Calculated properties

Q: What does DD-PBE0 on HSE06 geometries give for a complex of Ga-site Fe and Ga-site Li in GaN (gallium nitride) (charge +1, spin 3, about Cs symmetry, nucleus: N with 1 Fe at 1.84 Å, 2 Ga at 1.96 Å and 1 Li at 2.04 Å, 1.84 Å from the atom with the most spin) (remark: may be spin-contaminated)?
A: The ¹⁴N Fermi contact hyperfine constant is 2.05 MHz, the ¹⁴N dipolar HFCC A<sub>dip</sub> (A∥ = A<sub>iso</sub> + 2A_dip) is -2.96 MHz, the C<sub>Q</sub>(¹⁴N) is 2.95 MHz and the Voronoi spin population of the atom is -0.121 electrons.

Q: What does r2SCAN on HSE06 geometries give for Tc on Al's site in wurtzite AlN (P63mc) (charge +2, spin 1, about C3v symmetry, nucleus: N with 1 Tc at 1.94 Å and 3 Al at 1.96 Å, 1.94 Å from the atom with the most spin) (remark: in a test radical the isotropic part was over 25% off the all-electron value)?
A: The ¹⁴N Fermi contact hyperfine constant is 1.80 MHz and the ¹⁴N dipolar HFCC A<sub>dip</sub> (A∥ = A<sub>iso</sub> + 2A_dip) is -1.74 MHz.

Task: estimate the DD-PBE0 on HSE06 geometries result for S on N's site next to a vacancy of B in BN (F-43m) (charge +1, spin 1/2, about Cs symmetry, nucleus: N with 3 B at 1.53 to 1.56 Å, 2.86 Å from the atom with the most spin) (remark: may be spin-contaminated).
Answer: ¹⁴N Fermi contact hyperfine constant -50.3 MHz, ¹⁴N dipolar HFCC A<sub>dip</sub> (A∥ = A<sub>iso</sub> + 2A_dip) -29.0 MHz, C<sub>Q</sub>(¹⁴N) 2.48 MHz and Voronoi spin population of the atom -0.516 electrons

Task: estimate the DD-PBE0 on HSE06 geometries result for Ag on Si's site in β-Si3N4 (P63/m) (charge 0, spin 3/2, about Cs symmetry, nucleus: N with 2 Si at 1.67 to 1.68 Å and 1 Ag at 2.01 Å, 3.35 Å from the atom with the most spin, mean of 2 alike).
Answer: ¹⁴N Fermi contact hyperfine constant 7.30 MHz, ¹⁴N dipolar HFCC A<sub>dip</sub> (A∥ = A<sub>iso</sub> + 2A_dip) 3.55 MHz, C<sub>Q</sub>(¹⁴N) -2.22 MHz and Voronoi spin population of the atom 0.300 electrons